Simulation summary

Q: What does r²SCAN molecular dynamics give for the recoil ejection of Mo from the surface of initially clean Mo(110) surface with H at a coverage of 3.6 × 10¹⁴ cm⁻² (kick along the outward normal to the Mo atom, which has 10 Mo-Mo and 1 Mo-H bonds to the surface and lies 1.07 Å below the highest atom, 0.84 nm² cell at 0 K, one trajectory after a recoil of 8.206 eV)?
A: The force pulling the Mo back (at 13.99 fs) is 2.77 eV/Å, the force pulling the Mo back (at 27.19 fs) is 2.38 eV/Å, the force pulling the Mo back (at 42.59 fs) is 2.52 eV/Å, the force pulling the Mo back (at 60.19 fs) is 2.24 eV/Å, the force pulling the Mo back (at 79.99 fs) is 1.97 eV/Å and the force pulling the Mo back (at 104.19 fs) is 1.49 eV/Å.